Within r2SCAN, interstitial Mg in B-Nb2O5 (space group C2/c) is found to have a net atomic charge of Mg from Bader analysis, defect charge state +2 of 1.75 e.

A magnesium interstitial (Mg(i)) in cubic indium(III) arsenide (space group F-43m, #216) was studied in r2SCAN+rVV10, where its net atomic charge of Mg from Bader analysis, defect charge state +2 equals 1.63 e.

Within r2SCAN, a magnesium interstitial (Mg(i)) in ordered Hf0.5Zr0.5O2 (space group P21, #4) (an ordered alloy) is found to have a net atomic charge of Mg from Bader analysis, defect charge state +2 of 1.72 e and a net atomic charge of Mg from Bader analysis, defect charge state 0 of 1.70 e.

Magnesium substituting for zinc (Mg(Zn)) in zinc telluride (space group F-43m, #216) was studied in r2SCAN+rVV10, where its net atomic charge of Mg from Bader analysis, defect charge state 0 equals 1.60 e.